At the r²SCAN+rVV10 level, Cl3 H9 N3 Rh1 [P2_1/m] shows a Rh 4d PDOS per atom integrated over occupied states of 7.6, a rhodium 4d band centre (filled states only, valence band top at zero) of -1.73 eV, a N 2p PDOS per atom integrated over occupied states of 4.2, a nitrogen 2p band centre (filled states only, valence band top at zero) of -6.43 eV, a H 1s PDOS per atom integrated over occupied states of 0.4 and a hydrogen 1s band centre (filled states only, valence band top at zero) of -7.30 eV.
At the r²SCAN+SOC level, squaric acid (C4H2O4) shows a spin-orbit-induced spin splitting in the valence band of 0.00 meV, a linear spin-splitting coefficient for holes of 0.00 eV Å, a conduction-band spin splitting Δc of 0.00 meV and a spin-splitting parameter α of the conduction band of 0.00 eV Å.
According to r²SCAN, Ca1 Ge2 Pd5 Sr1 [P4/mmm] (remark: metallic, and in good metals electrons carry most of the heat) has a B/G ratio of 3.36, a longitudinal speed of sound of 4.02 km s⁻¹, a transverse speed of sound of 1.85 km s⁻¹, an average sound velocity of 2.09 km s⁻¹, a characteristic Debye temperature Θ of 234 K and a minimal lattice thermal conductivity (k_min) of 0.61 W/(m K).
At the r²SCAN level, Ni1 Pd1 Y2 [Pmc2_1] shows an electronic DOS at the Fermi energy of 0.71 per eV per atom.
At the r²SCAN shifted to the HSE06 gap+SOC level, Mo4 O21 Rb6 U2 [P-1] shows a refractive index n (λ → ∞) of 1.84, a high-frequency dielectric constant ε∞ of 3.38, a RI at 589 nm of 1.88, a long-wavelength Δn of 0.030, a refractive-index anisotropy at 589 nm of 0.027 and a νd of 28.
At the r²SCAN+rVV10 level, Li2IBr [P3m1] shows an E_f of -1.5 eV atom⁻¹.
According to r²SCAN+U+rVV10, Cl5 Fe1 Rb3 [I422] has a magnetic moment per atom of 0.0 Bohr magnetons per atom.
At the r²SCAN level, MgRhIrIn [F-43m] shows a real part of the dielectric function at 633 nm of -3.9 and an ε″(633 nm) of 17.
At the r²SCAN level, Mn6Ga2C [P4/mmm] shows a theoretical electronic band gap of 0.0 eV.
At the r²SCAN level, Cu2 Ga1 Y2 [Immm] shows a 400–700 nm absorption cross section per volume of a sphere in water in the small-particle limit of 27 μm²/μm³ and a 700–1350 nm absorption cross section per volume of a sphere in water in the small-particle limit of 4.6 μm²/μm³.
At the r²SCAN level, Al3 Ga2 Zn2 [C2/m] shows an ε2 at 3 eV excluding the intraband (Drude) term of 7.3 and an ε2 at 5 eV excluding the intraband (Drude) term of 1.3.
According to r²SCAN, Co1 Hf2 Zr1 [P4/mmm] has an average Bader volume of Hf of 19.0 Å3, an average Bader volume of Zr of 20.1 Å3 and an average Bader volume of Co of 18.7 Å3.